Relaxed structures from a DFT study of interstitial Li at the Si core of the basal 90° Shockley partial in SiC (P63mc)

They can include metastable forms and reference structures, such as a clean host or a free molecule. Learned potentials proposed many of the starting structures, and made any amorphous part.

The defect in the dipole's cell (C448LiSi448, charge +3), relaxed in r2SCAN:
897
Lattice="19.5527 -20.1928 -1.5565 17.7566 20.1928 1.5522 0 0 12.3107" pbc="T T T"
Si 8.979 -2.385 -0.185
C 8.896 -5.501 -0.063
C 17.553 -17.972 0.002
Si 19.354 -17.346 0.001
C 19.44 -15.452 -0.003
Si 15.925 -14.804 -0.004
Si 21.234 -14.827 -0.006
C 15.961 -12.914 -0.007
C 21.278 -12.922 -0.01
Si 14.199 -12.284 -0.006
Si 19.508 -12.292 -0.008
Si 24.851 -12.316 -0.019
C 14.203 -10.41 -0.009
C 19.523 -10.395 -0.009
C 24.868 -10.4 -0.014
Si 12.431 -9.792 -0.013
Si 17.744 -9.771 -0.008
Si 23.088 -9.761 -0.011
Si 28.439 -9.777 -0.018
C 12.417 -7.919 -0.019
C 17.729 -7.874 -0.009
C 23.086 -7.841 -0.01
C 28.454 -7.846 -0.014
Si 8.888 -7.348 -0.036
Si 14.176 -7.286 -0.012
Si 19.498 -7.247 -0.01
Si 24.869 -7.209 -0.009
Si 30.25 -7.227 -0.018
C 14.14 -5.407 -0.009
C 19.453 -5.348 -0.008
C 24.846 -5.279 -0.003
C 30.279 -5.306 -0.022
Si 10.65 -4.886 -0.019
Si 5.414 -4.806 -0.02
Si 15.881 -4.752 -0.008
Si 21.217 -4.72 -0.017
Si 32.1 -4.704 -0.009
Si 26.646 -4.649 0.021
C 10.659 -3.056 -0.009
C 5.495 -2.922 -0.016
C 15.784 -2.858 -0.002
C 21.106 -2.81 -0.02
C 32.175 -2.796 -0.011
Si 13.991 -2.256 0.001
Si 3.794 -2.235 0.015
Si 19.268 -2.204 -0.011
Si 24.711 -2.149 -0.025
Si 30.398 -2.125 -0.022
C 13.788 -0.368 0.025
C 19.071 -0.313 -0.015
C 35.991 -0.305 0.018
Si 0.49 0.323 0.026
C 26.595 -2.706 0.07
C 4.054 -0.343 0.077
Si 5.931 0.244 0.126
Si 11.988 0.228 0.07
Si 27.246 0.582 0.219
Si 9.405 0.203 1.202
Si 25.237 0.678 1.27
C 8.077 -3.025 1.363
C 8.964 2.093 1.413
C 20.218 -17.982 1.54
Si 22.031 -17.364 1.541
C 22.11 -15.467 1.533
C 16.783 -15.447 1.535
Si 23.913 -14.855 1.524
Si 18.569 -14.816 1.534
C 13.309 -12.91 1.532
C 18.614 -12.917 1.531
C 23.95 -12.94 1.523
Si 16.848 -12.292 1.531
Si 22.176 -12.299 1.528
C 11.549 -10.416 1.527
C 16.859 -10.405 1.53
C 22.195 -10.393 1.528
C 27.543 -10.417 1.522
Si 9.775 -9.803 1.522
Si 15.085 -9.782 1.529
Si 20.414 -9.764 1.529
Si 25.766 -9.766 1.524
C 9.77 -7.941 1.51
C 15.07 -7.897 1.526
C 20.406 -7.855 1.53
C 25.775 -7.837 1.527
Si 11.535 -7.325 1.526
Si 16.83 -7.261 1.529
Si 22.184 -7.227 1.529
Si 27.569 -7.217 1.529
C 6.263 -5.451 1.517
C 11.517 -5.464 1.529
C 16.784 -5.371 1.531
C 22.149 -5.308 1.533
C 27.588 -5.295 1.535
Si 8.035 -4.873 1.457
Si 13.248 -4.789 1.529
Si 18.535 -4.732 1.53
Si 23.934 -4.679 1.544
Si 29.416 -4.69 1.532
C 2.893 -2.867 1.545
C 13.175 -2.898 1.54
C 18.426 -2.829 1.532
C 29.485 -2.785 1.533
Si 6.377 -2.355 1.528
Si 11.399 -2.312 1.525
Si 16.61 -2.218 1.539
Si 21.905 -2.249 1.542
Si 33.124 -2.187 1.536
C 21.726 -0.29 1.531
C 33.302 -0.29 1.545
Si 19.831 0.36 1.524
C 14.378 2.177 1.548
C 19.705 2.238 1.53
C 24.881 2.441 1.522
Si 5.176 2.795 1.548
Si 10.746 2.755 1.515
Si 16.138 2.829 1.541
Si 21.417 2.936 1.489
C 5.242 4.696 1.538
C 10.684 4.656 1.531
C 16.062 4.715 1.539
C 21.377 4.789 1.528
C 31.9 4.764 1.549
Si 7.051 5.303 1.509
Si 12.463 5.312 1.538
Si 17.823 5.37 1.535
Si 23.129 5.445 1.528
Si 28.423 5.457 1.549
C 7.074 7.226 1.527
C 12.443 7.221 1.54
C 17.796 7.258 1.539
C 23.112 7.306 1.538
C 28.422 7.317 1.546
Si 10.653 7.844 1.537
Si 16.007 7.874 1.541
Si 21.333 7.911 1.537
Si 26.65 7.926 1.544
C 10.661 9.761 1.541
C 16.009 9.764 1.544
C 21.328 9.779 1.54
C 26.645 9.78 1.536
Si 14.232 10.396 1.544
Si 19.557 10.408 1.542
Si 24.87 10.395 1.537
C 14.26 12.302 1.548
C 19.576 12.294 1.546
C 24.871 12.257 1.534
Si 16.048 12.928 1.549
Si 21.351 12.909 1.543
C 21.395 14.787 1.545
C 23.86 -2.736 1.572
Si 27.713 -2.145 1.56
C 11.158 -0.423 1.592
C 1.34 -0.316 1.56
C 16.396 -0.33 1.553
C 28.087 -0.268 1.636
Si 3.15 0.303 1.574
Si 14.562 0.286 1.581
Si 35.134 0.332 1.55
Si 29.875 0.385 1.559
C 3.345 2.195 1.556
C 30.047 2.266 1.559
Si 31.835 2.881 1.555
Si 26.649 3.04 1.55
C 26.65 4.87 1.558
C 16.105 14.822 1.554
Si 17.9 15.452 1.553
C 18.008 17.348 1.562
Si 16.261 17.992 1.562
Li 23.645 -0.799 1.753
C 6.747 -0.52 1.761
C 8.28 -0.526 2.474
Si 8.812 -2.356 2.906
Si 8.888 -7.335 3.044
C 8.885 -5.477 3.02
Si 10.624 -4.83 3.049
C 25.226 -0.242 2.983
Si 7.936 2.716 2.973
C 7.949 4.639 3.027
C 17.553 -17.973 3.074
Si 19.353 -17.346 3.076
C 19.439 -15.452 3.072
Si 15.922 -14.808 3.073
Si 21.232 -14.826 3.069
C 15.96 -12.918 3.07
C 21.277 -12.921 3.067
Si 14.198 -12.289 3.069
Si 19.506 -12.292 3.069
Si 24.854 -12.319 3.059
C 14.205 -10.415 3.066
C 19.523 -10.395 3.068
C 24.871 -10.401 3.064
Si 12.433 -9.797 3.064
Si 17.743 -9.773 3.068
Si 23.091 -9.761 3.066
Si 28.44 -9.779 3.064
C 12.424 -7.929 3.059
C 17.729 -7.876 3.068
C 23.094 -7.838 3.067
C 28.456 -7.849 3.073
Si 14.178 -7.287 3.063
Si 19.497 -7.248 3.069
Si 24.882 -7.212 3.067
Si 30.255 -7.24 3.072
C 14.142 -5.408 3.064
C 19.449 -5.35 3.07
C 24.881 -5.281 3.069
C 30.293 -5.33 3.077
Si 5.415 -4.812 3.066
Si 15.88 -4.749 3.07
Si 21.211 -4.724 3.076
Si 26.71 -4.677 3.086
Si 32.111 -4.719 3.076
C 5.5 -2.936 3.075
C 10.581 -2.937 3.056
C 15.78 -2.853 3.076
C 21.086 -2.818 3.082
C 26.762 -2.751 3.108
C 32.2 -2.816 3.083
Si 3.789 -2.245 3.084
Si 13.981 -2.249 3.084
Si 19.255 -2.203 3.077
Si 24.965 -2.201 3.099
Si 30.436 -2.168 3.087
C 13.703 -0.367 3.138
C 3.972 -0.348 3.115
C 19.049 -0.305 3.07
C 30.657 -0.271 3.111
C 35.99 -0.307 3.087
Si 5.765 0.241 3.149
Si 0.498 0.32 3.101
Si 17.223 0.321 3.083
Si 32.484 0.346 3.1
Si 22.133 0.564 3.084
C 6.064 2.131 3.07
C 11.659 2.118 3.086
C 17.061 2.21 3.079
C 32.661 2.233 3.094
C 22.278 2.348 3.069
C 27.419 2.302 3.097
Si 13.443 2.782 3.088
Si 18.796 2.871 3.074
Si 29.218 2.913 3.093
Si 34.456 2.857 3.091
Si 24.028 2.998 3.053
C 13.373 4.679 3.079
C 18.732 4.745 3.076
C 24.003 4.834 3.083
C 29.259 4.785 3.089
Si 9.753 5.273 3.065
Si 15.147 5.338 3.08
Si 20.479 5.408 3.075
Si 31.042 5.402 3.088
Si 25.771 5.466 3.094
C 9.757 7.201 3.075
C 15.121 7.238 3.08
C 20.458 7.281 3.078
C 25.762 7.32 3.086
Si 7.977 7.853 3.069
Si 13.33 7.855 3.081
Si 18.675 7.894 3.079
Si 23.989 7.926 3.08
Si 29.306 7.916 3.084
C 13.336 9.759 3.083
C 18.672 9.773 3.081
C 23.984 9.782 3.077
Si 11.559 10.403 3.08
Si 16.898 10.403 3.083
Si 22.211 10.406 3.079
C 11.581 12.324 3.081
C 16.924 12.298 3.086
C 22.221 12.279 3.08
Si 13.378 12.938 3.085
Si 18.704 12.924 3.086
Si 23.995 12.877 3.073
C 13.426 14.841 3.087
C 18.76 14.811 3.09
Si 20.545 15.433 3.087
Si 15.234 15.463 3.091
C 15.332 17.363 3.095
Si 18.916 17.981 3.101
Si 11.816 0.219 3.187
Si 27.283 0.441 3.153
Si 8.339 0.213 4.295
C 8.063 -3.004 4.496
Si 24.804 0.564 4.54
C 8.793 2.08 4.504
C 20.219 -17.98 4.612
Si 22.029 -17.36 4.615
C 22.11 -15.464 4.606
C 16.786 -15.445 4.611
Si 23.913 -14.852 4.599
Si 18.572 -14.815 4.61
C 13.314 -12.902 4.61
C 18.615 -12.917 4.608
C 23.95 -12.939 4.598
Si 16.849 -12.291 4.608
Si 22.176 -12.298 4.604
C 11.549 -10.415 4.601
C 16.859 -10.404 4.606
C 22.195 -10.391 4.605
C 27.543 -10.419 4.601
Si 9.776 -9.803 4.596
Si 15.085 -9.781 4.604
Si 20.414 -9.763 4.606
Si 25.767 -9.766 4.604
C 9.771 -7.943 4.583
C 15.069 -7.895 4.603
C 20.408 -7.854 4.606
C 25.777 -7.835 4.608
Si 11.534 -7.322 4.588
Si 16.83 -7.26 4.606
Si 22.187 -7.226 4.607
Si 27.569 -7.213 4.619
C 6.263 -5.457 4.598
C 11.515 -5.458 4.582
C 16.783 -5.371 4.608
C 22.157 -5.31 4.605
C 27.586 -5.282 4.636
Si 8.026 -4.864 4.556
Si 13.254 -4.8 4.603
Si 18.534 -4.73 4.61
Si 23.943 -4.672 4.597
Si 29.413 -4.687 4.623
C 2.895 -2.862 4.624
C 13.189 -2.919 4.612
C 18.421 -2.829 4.613
C 29.477 -2.77 4.636
C 23.886 -2.731 4.567
Si 11.418 -2.365 4.626
Si 6.38 -2.296 4.611
Si 16.61 -2.218 4.617
Si 21.992 -2.181 4.585
Si 33.145 -2.193 4.622
C 1.355 -0.317 4.648
C 16.408 -0.329 4.623
C 21.688 -0.277 4.6
C 33.339 -0.298 4.622
Si 14.586 0.288 4.64
Si 35.147 0.329 4.626
Si 19.817 0.363 4.621
C 3.36 2.189 4.639
C 14.393 2.18 4.622
C 19.697 2.243 4.618
C 30.028 2.265 4.638
C 24.873 2.355 4.611
Si 10.676 2.682 4.599
Si 5.196 2.781 4.631
Si 16.145 2.833 4.621
Si 21.411 2.94 4.65
Si 31.824 2.876 4.631
C 10.651 4.615 4.61
C 5.249 4.686 4.617
C 16.066 4.717 4.618
C 21.374 4.792 4.622
C 26.637 4.822 4.634
C 31.895 4.759 4.627
Si 7.058 5.289 4.589
Si 12.445 5.292 4.616
Si 17.825 5.371 4.619
Si 28.414 5.435 4.631
Si 23.123 5.453 4.624
C 7.078 7.217 4.605
C 12.435 7.209 4.618
C 17.797 7.259 4.618
C 23.108 7.31 4.619
C 28.416 7.301 4.622
Si 10.651 7.844 4.615
Si 16.008 7.874 4.619
Si 21.331 7.913 4.619
Si 26.649 7.923 4.623
C 10.663 9.761 4.619
C 16.009 9.765 4.621
C 21.327 9.78 4.618
C 26.644 9.777 4.614
Si 14.232 10.398 4.621
Si 19.556 10.408 4.621
Si 24.871 10.396 4.615
C 14.259 12.304 4.624
C 19.575 12.293 4.624
C 24.872 12.261 4.611
Si 16.047 12.929 4.625
Si 21.35 12.907 4.621
C 16.104 14.823 4.628
C 21.394 14.785 4.623
Si 17.9 15.453 4.63
C 18.008 17.35 4.637
Si 16.259 17.991 4.637
Si 27.693 -2.115 4.679
C 6.595 -0.401 4.691
Si 3.177 0.298 4.672
Si 29.83 0.391 4.659
Si 26.648 2.972 4.657
C 11.028 -0.535 4.835
C 27.91 -0.209 4.766
C 9.486 -0.555 5.513
Si 8.979 -2.385 5.971
C 17.566 -17.97 6.148
C 19.444 -15.45 6.148
Si 15.931 -14.801 6.15
Si 21.236 -14.825 6.147
C 15.964 -12.911 6.148
C 21.279 -12.92 6.144
Si 14.203 -12.279 6.145
Si 19.509 -12.291 6.145
Si 24.851 -12.316 6.137
C 14.205 -10.406 6.143
C 19.523 -10.394 6.144
C 24.869 -10.4 6.142
Si 12.431 -9.791 6.14
Si 17.745 -9.769 6.144
Si 23.091 -9.759 6.144
Si 28.44 -9.78 6.143
C 12.417 -7.918 6.135
C 17.731 -7.872 6.144
C 23.092 -7.837 6.145
Si 8.888 -7.347 6.119
Si 14.176 -7.285 6.142
Si 19.5 -7.243 6.145
Si 24.878 -7.203 6.144
C 8.896 -5.501 6.092
C 14.139 -5.407 6.146
C 19.456 -5.343 6.144
C 24.863 -5.268 6.143
Si 10.65 -4.886 6.136
Si 5.414 -4.806 6.135
Si 15.881 -4.751 6.148
Si 21.222 -4.706 6.143
C 10.659 -3.056 6.146
C 5.495 -2.922 6.138
C 21.123 -2.796 6.127
Si 19.279 -2.201 6.145
Si 24.712 -2.12 6.141
C 24.241 -0.253 6.052
C 11.686 2.119 6.142
C 22.324 2.273 6.149
Si 7.947 2.72 6.092
C 7.953 4.642 6.127
Si 9.754 5.277 6.145
Si 7.977 7.852 6.147
Si 19.361 -17.344 6.152
C 28.458 -7.852 6.152
Si 30.257 -7.24 6.151
C 30.297 -5.331 6.157
Si 32.115 -4.72 6.157
Si 26.665 -4.618 6.168
C 15.783 -2.857 6.156
C 32.212 -2.817 6.164
C 26.648 -2.622 6.193
Si 13.991 -2.256 6.158
Si 3.794 -2.235 6.169
Si 30.45 -2.169 6.17
C 13.788 -0.368 6.182
C 4.053 -0.343 6.231
C 19.055 -0.311 6.162
C 30.689 -0.274 6.157
C 36.003 -0.308 6.159
Si 11.988 0.228 6.226
Si 0.495 0.321 6.174
Si 17.221 0.319 6.169
Si 32.512 0.346 6.159
Si 22.466 0.391 6.152
C 6.094 2.141 6.186
C 17.057 2.208 6.163
C 32.669 2.234 6.164
C 27.48 2.369 6.212
Si 13.456 2.794 6.153
Si 18.797 2.863 6.169
Si 29.242 2.942 6.188
Si 34.463 2.858 6.164
Si 24.029 2.988 6.175
C 13.378 4.685 6.155
C 18.73 4.742 6.159
C 24.01 4.83 6.156
C 29.277 4.808 6.171
Si 15.15 5.341 6.156
Si 20.479 5.406 6.167
Si 31.05 5.414 6.167
Si 25.774 5.457 6.176
C 9.758 7.204 6.152
C 15.123 7.239 6.157
C 20.457 7.281 6.16
C 25.764 7.315 6.161
Si 13.332 7.854 6.156
Si 18.674 7.894 6.159
Si 23.991 7.922 6.16
Si 29.307 7.917 6.159
C 13.338 9.757 6.159
C 18.672 9.773 6.16
C 23.984 9.78 6.155
Si 11.561 10.398 6.16
Si 16.898 10.403 6.161
Si 22.212 10.405 6.157
C 11.586 12.313 6.166
C 16.923 12.299 6.164
C 22.221 12.278 6.158
Si 13.381 12.933 6.166
Si 18.704 12.924 6.163
Si 23.996 12.875 6.152
C 13.434 14.833 6.171
C 18.76 14.812 6.167
Si 20.545 15.436 6.165
Si 15.24 15.458 6.171
C 15.346 17.357 6.177
Si 18.918 17.981 6.18
Si 5.931 0.244 6.281
Si 27.293 0.532 6.457
Si 9.404 0.203 7.358
C 8.077 -3.024 7.518
Si 25.135 0.542 7.5
Si 8.035 -4.872 7.612
C 8.964 2.093 7.569
C 20.221 -17.98 7.695
Si 22.032 -17.363 7.696
C 22.111 -15.465 7.688
C 16.798 -15.436 7.688
Si 23.914 -14.854 7.679
Si 18.578 -14.81 7.687
C 13.322 -12.885 7.686
C 18.619 -12.913 7.684
C 23.95 -12.94 7.678
Si 16.854 -12.284 7.684
Si 22.176 -12.298 7.682
C 11.55 -10.41 7.68
C 16.861 -10.399 7.682
C 22.194 -10.392 7.682
C 27.542 -10.417 7.679
Si 9.775 -9.8 7.676
Si 15.086 -9.779 7.682
Si 20.412 -9.764 7.684
Si 25.766 -9.763 7.68
C 9.77 -7.939 7.665
C 15.07 -7.894 7.68
C 20.403 -7.857 7.684
C 25.773 -7.831 7.683
Si 11.535 -7.324 7.68
Si 16.831 -7.26 7.683
Si 22.18 -7.227 7.683
Si 27.564 -7.201 7.686
C 11.517 -5.464 7.684
C 6.262 -5.45 7.672
C 16.786 -5.37 7.685
C 22.142 -5.32 7.681
C 27.576 -5.267 7.694
Si 13.248 -4.789 7.684
Si 18.538 -4.729 7.685
Si 23.919 -4.676 7.679
Si 29.41 -4.678 7.696
C 2.893 -2.867 7.7
C 13.175 -2.898 7.696
C 18.433 -2.83 7.684
C 23.82 -2.766 7.663
C 29.48 -2.777 7.704
Si 6.376 -2.354 7.683
Si 11.399 -2.312 7.681
Si 16.616 -2.219 7.694
Si 21.969 -2.174 7.677
Si 33.148 -2.189 7.703
C 11.158 -0.423 7.748
C 1.34 -0.316 7.714
C 16.396 -0.332 7.715
C 21.704 -0.286 7.683
C 33.371 -0.295 7.686
Si 3.15 0.304 7.728
Si 14.564 0.285 7.739
Si 19.888 0.343 7.699
Si 35.167 0.331 7.697
Si 29.957 0.378 7.723
C 3.345 2.195 7.711
C 14.377 2.177 7.705
C 19.715 2.23 7.695
C 30.07 2.276 7.719
C 24.912 2.378 7.681
Si 5.176 2.795 7.702
Si 10.746 2.754 7.671
Si 16.138 2.828 7.702
Si 21.445 2.893 7.702
Si 31.85 2.887 7.709
Si 26.658 3.009 7.744
C 5.242 4.696 7.693
C 10.684 4.656 7.686
C 16.061 4.714 7.696
C 21.385 4.767 7.696
C 31.91 4.771 7.704
C 26.653 4.854 7.721
Si 7.051 5.303 7.665
Si 12.462 5.312 7.694
Si 17.822 5.369 7.697
Si 23.131 5.433 7.706
Si 28.421 5.462 7.705
C 7.075 7.225 7.683
C 12.443 7.22 7.696
C 17.794 7.258 7.697
C 23.112 7.299 7.699
C 28.421 7.321 7.698
Si 10.653 7.843 7.694
Si 16.007 7.874 7.697
Si 21.335 7.91 7.698
Si 26.65 7.927 7.699
C 10.663 9.76 7.699
C 16.009 9.764 7.7
C 21.329 9.778 7.697
C 26.644 9.781 7.69
Si 14.232 10.396 7.701
Si 19.557 10.408 7.698
Si 24.87 10.396 7.693
C 14.26 12.301 7.705
C 19.576 12.293 7.701
C 24.87 12.258 7.689
Si 16.048 12.927 7.705
Si 21.351 12.909 7.698
C 16.106 14.82 7.709
C 21.395 14.787 7.7
Si 17.901 15.451 7.709
C 18.012 17.346 7.716
Si 16.266 17.989 7.717
Si 27.704 -2.087 7.759
C 6.746 -0.52 7.917
C 28.175 -0.23 7.896
C 8.279 -0.526 8.63
Si 8.812 -2.355 9.062
C 24.434 -0.23 9.112
Si 7.936 2.716 9.129
C 17.562 -17.967 9.233
Si 19.358 -17.342 9.233
C 19.442 -15.449 9.228
Si 15.945 -14.784 9.227
Si 21.234 -14.824 9.225
C 15.973 -12.9 9.225
C 21.278 -12.92 9.222
Si 14.208 -12.277 9.225
Si 19.508 -12.29 9.224
Si 24.853 -12.317 9.214
C 14.208 -10.406 9.223
C 19.522 -10.395 9.223
C 24.87 -10.4 9.219
Si 12.434 -9.794 9.22
Si 17.744 -9.77 9.224
Si 23.089 -9.761 9.221
Si 28.438 -9.773 9.219
C 12.424 -7.927 9.214
C 17.729 -7.874 9.223
C 23.087 -7.842 9.222
C 28.452 -7.838 9.227
Si 8.888 -7.334 9.2
Si 14.179 -7.286 9.219
Si 19.498 -7.245 9.223
Si 24.87 -7.207 9.221
Si 30.249 -7.224 9.234
C 8.885 -5.476 9.175
C 14.143 -5.408 9.219
C 19.452 -5.348 9.223
C 24.85 -5.285 9.218
C 30.28 -5.304 9.245
Si 5.415 -4.811 9.221
Si 10.624 -4.83 9.204
Si 15.882 -4.75 9.225
Si 21.216 -4.71 9.22
Si 32.108 -4.712 9.237
Si 26.645 -4.633 9.222
C 5.5 -2.936 9.23
C 10.581 -2.937 9.211
C 15.783 -2.854 9.231
C 21.108 -2.807 9.217
C 32.199 -2.815 9.246
C 26.596 -2.693 9.215
Si 3.789 -2.244 9.24
Si 13.984 -2.25 9.239
Si 19.277 -2.199 9.224
Si 24.719 -2.12 9.18
Si 30.438 -2.127 9.243
C 19.058 -0.313 9.226
C 30.826 -0.259 9.215
C 36 -0.304 9.248
Si 17.244 0.316 9.239
Si 22.571 0.377 9.187
Si 32.573 0.353 9.233
C 6.063 2.131 9.226
C 11.658 2.117 9.242
C 17.064 2.207 9.235
C 32.702 2.247 9.242
C 22.351 2.258 9.225
Si 13.443 2.782 9.244
Si 18.806 2.858 9.23
Si 24.068 2.94 9.238
Si 34.481 2.867 9.24
Si 29.277 3.002 9.25
C 7.949 4.638 9.182
C 13.372 4.678 9.235
C 18.732 4.739 9.232
C 24.024 4.806 9.242
C 29.292 4.85 9.239
Si 9.753 5.273 9.221
Si 15.146 5.338 9.236
Si 20.483 5.396 9.232
Si 31.067 5.436 9.241
C 9.756 7.201 9.231
C 15.12 7.237 9.236
C 20.458 7.276 9.233
C 25.764 7.323 9.24
Si 7.976 7.853 9.226
Si 13.33 7.855 9.237
Si 18.676 7.892 9.234
Si 23.991 7.926 9.235
Si 29.31 7.923 9.237
C 13.337 9.759 9.24
C 18.673 9.772 9.237
C 23.984 9.783 9.232
Si 11.56 10.402 9.241
Si 16.899 10.402 9.238
Si 22.212 10.407 9.234
C 11.583 12.322 9.249
C 16.925 12.297 9.242
C 22.221 12.28 9.236
Si 13.381 12.935 9.247
Si 18.705 12.924 9.241
Si 23.995 12.879 9.228
C 18.761 14.811 9.246
Si 20.546 15.433 9.242
C 13.704 -0.368 9.294
C 3.97 -0.347 9.271
Si 5.764 0.241 9.305
Si 11.817 0.218 9.343
Si 0.503 0.321 9.26
C 27.517 2.384 9.285
Si 25.775 5.466 9.251
C 13.433 14.834 9.254
Si 15.241 15.458 9.251
C 15.349 17.356 9.258
Si 18.917 17.981 9.256
Si 27.887 0.576 9.569
Si 8.339 0.213 10.451
C 9.771 -7.942 10.738
Si 11.534 -7.322 10.744
C 11.515 -5.458 10.737
Si 8.026 -4.864 10.712
C 8.063 -3.004 10.652
C 23.836 -2.757 10.743
Si 21.975 -2.17 10.748
C 21.717 -0.284 10.726
Si 19.895 0.343 10.744
Si 25.136 0.397 10.715
Si 29.971 0.539 10.655
C 8.792 2.08 10.66
Si 21.443 2.893 10.75
Si 7.057 5.289 10.745
C 20.216 -17.979 10.773
Si 22.028 -17.36 10.772
C 22.109 -15.464 10.763
C 16.791 -15.44 10.769
Si 23.912 -14.852 10.755
Si 18.575 -14.813 10.768
C 13.32 -12.891 10.764
C 18.618 -12.915 10.765
C 23.949 -12.939 10.754
Si 16.853 -12.285 10.766
Si 22.175 -12.299 10.76
C 11.55 -10.411 10.759
C 16.86 -10.4 10.764
C 22.194 -10.393 10.761
C 27.541 -10.416 10.754
Si 9.776 -9.802 10.752
Si 15.085 -9.779 10.763
Si 20.412 -9.765 10.762
Si 25.765 -9.762 10.758
C 15.069 -7.894 10.761
C 20.403 -7.858 10.762
C 25.769 -7.83 10.762
Si 16.83 -7.261 10.762
Si 22.18 -7.23 10.76
Si 27.558 -7.197 10.765
C 6.263 -5.456 10.753
C 16.785 -5.371 10.764
C 22.144 -5.32 10.759
C 27.552 -5.256 10.773
Si 13.255 -4.8 10.758
Si 18.537 -4.731 10.762
Si 23.923 -4.677 10.754
Si 29.36 -4.627 10.766
C 2.896 -2.861 10.781
C 13.19 -2.92 10.767
C 18.429 -2.832 10.763
C 29.352 -2.644 10.768
Si 11.419 -2.365 10.781
Si 6.38 -2.296 10.766
Si 16.616 -2.22 10.769
Si 33.143 -2.184 10.777
Si 27.42 -2.084 10.804
C 6.595 -0.401 10.847
C 1.353 -0.315 10.809
C 16.414 -0.332 10.776
C 33.355 -0.289 10.791
Si 3.176 0.299 10.83
Si 14.591 0.288 10.794
Si 35.157 0.335 10.79
C 3.358 2.19 10.796
C 14.393 2.179 10.777
C 19.714 2.229 10.764
C 24.954 2.291 10.773
C 30.137 2.389 10.78
Si 10.676 2.681 10.754
Si 5.195 2.781 10.787
Si 16.146 2.83 10.771
Si 31.891 2.934 10.78
Si 26.667 3.005 10.798
C 10.65 4.615 10.766
C 5.249 4.686 10.773
C 16.065 4.716 10.772
C 21.384 4.767 10.765
C 31.933 4.805 10.779
C 26.652 4.851 10.791
Si 12.444 5.292 10.771
Si 17.825 5.369 10.769
Si 23.128 5.442 10.764
Si 28.424 5.459 10.784
C 7.077 7.217 10.76
C 12.434 7.21 10.773
C 17.796 7.258 10.773
C 23.11 7.306 10.77
C 28.422 7.32 10.778
Si 10.65 7.845 10.771
Si 16.008 7.874 10.774
Si 21.334 7.912 10.77
Si 26.651 7.929 10.775
C 10.66 9.762 10.776
C 16.01 9.765 10.777
C 21.328 9.78 10.773
C 26.644 9.782 10.768
Si 14.233 10.398 10.778
Si 19.556 10.408 10.775
Si 24.871 10.399 10.769
C 14.262 12.302 10.783
C 19.575 12.293 10.779
C 24.871 12.264 10.766
Si 16.049 12.928 10.783
Si 21.35 12.908 10.776
C 16.108 14.82 10.788
C 21.394 14.785 10.779
Si 17.903 15.452 10.787
C 18.013 17.349 10.795
Si 16.267 17.991 10.797
C 26.892 -0.245 10.893
C 11.028 -0.536 10.99
C 9.486 -0.555 11.668
Si 22.489 0.404 12.243
Si 7.947 2.72 12.247
C 24.259 -0.248 12.277
C 30.617 -0.228 12.275
Si 17.227 0.319 12.316
Si 32.482 0.365 12.305
C 6.094 2.141 12.342
C 11.686 2.119 12.297
C 17.059 2.207 12.312
C 32.679 2.248 12.325
C 22.33 2.275 12.295
C 27.524 2.401 12.34
Si 13.456 2.794 12.307
Si 18.799 2.861 12.295
Si 34.469 2.863 12.325
Si 24.044 2.979 12.27
Si 29.279 2.969 12.322
C 7.953 4.642 12.282
C 13.377 4.686 12.31
C 18.731 4.74 12.307
C 24.014 4.829 12.297
C 29.29 4.829 12.324
Si 9.753 5.277 12.3
Si 15.149 5.341 12.309
Si 20.48 5.405 12.296
Si 31.063 5.428 12.318
Si 25.773 5.471 12.317
C 9.756 7.204 12.308
C 15.122 7.239 12.312
C 20.457 7.28 12.308
C 25.764 7.325 12.316
Si 7.976 7.854 12.302
Si 13.331 7.855 12.311
Si 18.675 7.893 12.311
Si 23.99 7.926 12.309
Si 29.311 7.922 12.316
C 13.337 9.758 12.314
C 18.673 9.773 12.314
C 23.984 9.783 12.308
Si 11.56 10.401 12.315
Si 16.899 10.403 12.316
Si 22.211 10.406 12.311
C 11.585 12.319 12.319
C 16.925 12.298 12.321
C 22.221 12.279 12.313
Si 13.381 12.937 12.322
Si 18.705 12.925 12.319
Si 23.995 12.875 12.308
C 13.432 14.837 12.328
C 18.761 14.812 12.324
Si 20.546 15.436 12.322
Si 15.239 15.461 12.326
C 15.344 17.359 12.333
Si 18.919 17.982 12.338
